compound, theory, remark, result
the reaction Al(CH3)3Br* + MoO2Br* → Al(CH3)2Br* + MoO2(CH3)Br* on Mo(111), harmonic transition-state theory on RPBE//rev-vdW-DF2, "close to its periodic image, so may depend on the cell's size; only an estimate, as no saddle converged; further bonds break past the saddle", "log10 of the forward rate constant in s⁻¹ (200 °C, per site at unit coverages) 4.6; log10 of the forward rate constant in s⁻¹ (300 °C, per site at unit coverages) 5.9; log10 of the forward rate constant in s⁻¹ (400 °C, per site at unit coverages) 6.9; log10 of the backward rate constant in s⁻¹ (300 °C, per site at unit coverages) -2.4"
the reaction CHNH* → CNH* + H* on Ru(0001), harmonic transition-state theory on RPBE//rev-vdW-DF2, -, "log10 of the forward rate constant in s⁻¹ (200 °C) 7.4; log10 of the forward rate constant in s⁻¹ (300 °C) 8.5; log10 of the forward rate constant in s⁻¹ (400 °C) 9.2; log10 of the backward rate constant in s⁻¹ (300 °C, per site at unit coverages) 7.0"